We ran r2SCAN + spin-orbit coupling on p-type carriers in K5Te3 in I4/m (remark: The undoped crystal's own electrons and holes change the coefficient by 10 μV/K or more up to 10¹⁹ per cm³ at 300 K, up to 10²¹ at 600 K and up to 10²¹ at 900 K, and the second set's often at heavier doping and lower temperature too. Those values, of which some even have their sign reversed, hang on the gap, and on giving electrons and holes the same relaxation time. r2SCAN usually makes a gap too narrow. HSE06 gives these bands a gap of 0.75 eV; The holes are so heavy that they may hop rather than move in bands, which the calculation assumes) and found that its Seebeck coefficient S at T = 300 K and doping concentration 1e+18 cm⁻³ is -467 uV/K, its Seebeck coefficient S at T = 300 K and doping concentration 1e+19 cm⁻³ is 401 uV/K, its Seebeck coefficient S at T = 300 K and doping concentration 1e+20 cm⁻³ is 304 uV/K and its Seebeck coefficient S at T = 300 K and doping concentration 1e+21 cm⁻³ is 106 uV/K.